First-principles data

SG4 run on VWB4 (space group Pmma) finished: E_form = -0.49 eV per atom
r2SCAN-L run on Al₃Ru₂ (space group I4/mmm), +1.5% uniaxial strain parallel to [100] finished: volume = 13.7 Å3/atom
PET-OMAD-S (machine-learned potential) run on SrLaCu2Sn12 (space group I4/mmm) finished: E_form = -0.15 eV per atom
r²SCAN run on 211 MAX phase AlTi₂C, +1% uniaxial strain parallel to [0001] finished: volume = 14.0 Å3/atom
r²SCAN run on Co₅Ca (space group P6/mmm), strained +1.2% in shear between [11-20] and [1-100] (remark: doubtful: the cells may be in different spin or electronic states, so their differences needn't come from the stated change) finished: magnetization M = 1.40 μ_B/atom
r²SCAN run on AlAgRu₃Mo₃ (space group Pmm2) finished: E_form = 0.17 eV per atom
LDA run on Cu₃Co₄Fe (space group Pmmm), under biaxial strain of +3% in the (100) plane finished: DOS within ~0.2 eV of EF = 1.063 states/eV per atom, near-EF spin polarization = -65.05 %, max. atomic spin moment ms = 2.510 μ_B
vdW-DF3-opt1 run on SnCd₂Cu₄SiS₂Se₆ (space group Cm) (remark: doubtful: the gap is so narrow that the bands may be crossed or inverted) finished: theoretical band gap Eg = 0.02 eV
PET-OMat-S+D3(BJ) (machine-learned potential) run on GaAgTeS (space group I2₁2₁2₁) (remark: without LO-TO splitting) finished: highest Γ-point phonon frequency = 316 cm⁻¹
r2SCAN+rVV10 run on Zr₄CoN₅ (space group I4/m), spin-polarized, FM (remark: doubtful: it includes the strain energy of another functional's geometry) finished: E_form = -1.66 eV per atom
DD-RSH-CAM run on WY₆O₁₂ (space group R-3), at 8 gigapascals finished: theoretical minimum direct energy gap = 5.498 eV, median of the energy distribution of optical transitions = 11.76 eV
PBEsol+DMFT run on ZnFe₂CrN (space group P4/mmm) finished: largest paramagnetic-state d-shell local moment at long times = 1.251 μ_B, maximum equal-time d-shell moment = 2.360 μ_B, quasiparticle mass enhancement 1/Z = 2.870
PBEsol+DMFT run on Li₇Rh (space group Fm-3m), strained +3.38% in shear between [001] and [110] finished: largest paramagnetic-state d-shell local moment at long times = 0.042 μ_B, maximum equal-time d-shell moment = 0.987 μ_B, quasiparticle mass enhancement 1/Z = 1.044
PBEsol run on BiCaCsBr₆ (space group P-31c) finished: directional harmonic mean hole mass ⟨1/mh*⟩⁻¹ = 7.968 m₀
PBEsol run on Co6PtPd (space group P4/mmm), +1.2% uniaxial strain along [110] finished: volume = 11.7 Å3/atom
MACE-MPA-0 (machine-learned potential) run on La3Al4Ge2 (space group C2/m) finished: E_form = -0.64 eV per atom